DFT results

| Crystal | Symmetry | Method | Result |
|---|---|---|---|
| LiSbSe2 | R-3m | WC | elastic constant C11 94.78 GPa; elastic constant C12 26.81 GPa; elastic constant C33 64.22 GPa |
| CsAuCuCl3 | Ama2 | DFT (PBE) | longest distance from Cu to its first shell of neighbours 2.263 Å |